adsorbate-free MgO(100), recoil ejection of Mg from the surface, 12.64 eV primary knock-on atom Mg, 0.04 Å deeper than the outermost atom, 5 Mg–O bonds to the slab, directed along the normal toward vacuum, 1.41 nm² cell, 0 K, one simulation by r2SCAN molecular dynamics → vertical rise Δz of Mg at 5.45 fs 0.54 Å, vertical rise Δz of Mg at 11.26 fs 1.07 Å, vertical rise Δz of Mg at 16.7 fs 1.52 Å, vertical rise Δz of Mg at 24.54 fs 2.05 Å, vertical rise Δz of Mg at 34.73 fs 2.57 Å, vertical rise Δz of Mg at 45.5 fs 3.01 Å